Calculated properties

[r2SCAN] SrHf7O15 (P1): shortest Hf–O distance = 1.97 Å, shortest Sr–O distance = 2.39 Å
[r2SCAN] ScGa4 (Imma): shortest Ga–Ga bond length = 2.56 Å, shortest Sc–Ga distance = 2.86 Å
[r2SCAN+U] Sr4MnRe2O12 (R-3m): shortest Re–O distance = 1.82 Å, shortest Mn–O distance = 2.09 Å, shortest Sr–O distance = 2.66 Å
[r2SCAN] SrZnPH (P4/nmm): shortest Sr–H distance = 2.45 Å, shortest Zn–P distance = 2.48 Å
[r2SCAN+rVV10] C7H17CoF3N5O6S (P2_1): shortest N–H distance = 1.02 Å, shortest C–H distance = 1.09 Å, shortest C–O distance = 1.24 Å, shortest C–F distance = 1.34 Å, shortest O–S distance = 1.45 Å, shortest Co–N distance = 1.89 Å
[r2SCAN+U] Cs2PuBr6 (Fm-3m): shortest Pu–Br distance = 2.76 Å, shortest Cs–Br distance = 3.95 Å
[r2SCAN+U] AgPuO(PO4) (C2/c): shortest P–O distance = 1.54 Å, shortest Pu–O distance = 2.13 Å, shortest Ag–O distance = 2.17 Å
[r2SCAN] HfFeRuGa (I-4m2): shortest Fe–Ga distance = 2.67 Å, shortest Hf–Fe distance = 2.67 Å, shortest Hf–Ru distance = 2.67 Å
[r2SCAN+U+rVV10] ZnV2Cl6 (C2/m): shortest Zn–Cl distance = 2.46 Å, shortest V–Cl distance = 2.49 Å
[r2SCAN] La6RhZn (I4/mmm): shortest La–Rh distance = 3.17 Å, shortest La–Zn distance = 3.17 Å, shortest La–La bond length = 3.53 Å
[r2SCAN] Ti4ZnAl3 (P4/mmm): shortest Ti–Zn distance = 2.79 Å, shortest Al–Al bond length = 2.81 Å, shortest Ti–Ti bond length = 2.81 Å
[r2SCAN+rVV10] Ag2Te2Se5 (Ima2): shortest Te–Se distance = 2.48 Å, shortest Ag–Se distance = 2.58 Å